Ni8ZnP2 (P-1, #2)
functional: r2SCAN
volume-specific absorption cross-section σ_abs/V of a small sphere in H₂O (400–700 nm): 19 μm²/μm³
volume-specific absorption cross-section σ_abs/V of a small sphere in H₂O (700–1350 nm): 5.0 μm²/μm³

ScNi2Rh (P4/mmm, #123)
functional: r2SCAN
volume-specific absorption cross-section σ_abs/V of a small sphere in H₂O (400–700 nm): 10 μm²/μm³
volume-specific absorption cross-section σ_abs/V of a small sphere in H₂O (700–1350 nm): 4.8 μm²/μm³

Ti2Rh5Ir (Amm2, #38)
functional: r2SCAN
volume-specific absorption cross-section σ_abs/V of a small sphere in H₂O (400–700 nm): 5.7 μm²/μm³
volume-specific absorption cross-section σ_abs/V of a small sphere in H₂O (700–1350 nm): 3.2 μm²/μm³

Ta2Co3Si (P63/mmc, #194)
functional: r2SCAN
volume-specific absorption cross-section σ_abs/V of a small sphere in H₂O (400–700 nm): 11 μm²/μm³
volume-specific absorption cross-section σ_abs/V of a small sphere in H₂O (700–1350 nm): 4.4 μm²/μm³

PdAuAl2 (P4/mmm, #123)
functional: r2SCAN
volume-specific absorption cross-section σ_abs/V of a small sphere in H₂O (400–700 nm): 15 μm²/μm³
volume-specific absorption cross-section σ_abs/V of a small sphere in H₂O (700–1350 nm): 5.6 μm²/μm³

CaTaRh (P4/nmm, #129)
functional: r2SCAN
volume-specific absorption cross-section σ_abs/V of a small sphere in H₂O (400–700 nm): 16 μm²/μm³
volume-specific absorption cross-section σ_abs/V of a small sphere in H₂O (700–1350 nm): 7.5 μm²/μm³

Ti6FeRh (I4/mmm, #139)
functional: r2SCAN
volume-specific absorption cross-section σ_abs/V of a small sphere in H₂O (400–700 nm): 12 μm²/μm³
volume-specific absorption cross-section σ_abs/V of a small sphere in H₂O (700–1350 nm): 4.7 μm²/μm³

Ba3Pt4Ge4 (Immm, #71)
functional: r2SCAN
volume-specific absorption cross-section σ_abs/V of a small sphere in H₂O (400–700 nm): 25 μm²/μm³
volume-specific absorption cross-section σ_abs/V of a small sphere in H₂O (700–1350 nm): 7.2 μm²/μm³

Sc6Cu2Zn (Immm, #71)
functional: r2SCAN
volume-specific absorption cross-section σ_abs/V of a small sphere in H₂O (400–700 nm): 23 μm²/μm³
volume-specific absorption cross-section σ_abs/V of a small sphere in H₂O (700–1350 nm): 5.4 μm²/μm³

Ta2PtGa3 (P63/mmc, #194)
functional: r2SCAN
volume-specific absorption cross-section σ_abs/V of a small sphere in H₂O (400–700 nm): 11 μm²/μm³
volume-specific absorption cross-section σ_abs/V of a small sphere in H₂O (700–1350 nm): 5.0 μm²/μm³

Ti4SnC2Te (P-6m2)
functional: r2SCAN
volume-specific absorption cross-section σ_abs/V of a small sphere in H₂O (400–700 nm): 15 μm²/μm³
volume-specific absorption cross-section σ_abs/V of a small sphere in H₂O (700–1350 nm): 6.2 μm²/μm³

ScMgPtAu (F-43m)
functional: r2SCAN
volume-specific absorption cross-section σ_abs/V of a small sphere in H₂O (400–700 nm): 34 μm²/μm³
volume-specific absorption cross-section σ_abs/V of a small sphere in H₂O (700–1350 nm): 1.9 μm²/μm³